First-principles data

| Crystal | Space group | Functional | Remark | B/G | Longitudinal acoustic velocity [km/s] | Transverse wave speed c<sub>T</sub> [km/s] | v<sub>m</sub> [km/s] | Debye temp. [K] | κ<sub>L</sub>,min [W/(m K)] |
|---|---|---|---|---|---|---|---|---|---|
| CsMoF7 | Pa-3 | r²SCAN | - | 2.36 | 2.49 | 1.30 | 1.45 | 169 | 0.43 |
| HfZrIrPd | F-43m | r²SCAN | metallic, and in good metals electrons carry most of the heat | 7.06 | 4.07 | 1.40 | 1.60 | 182 | 0.56 |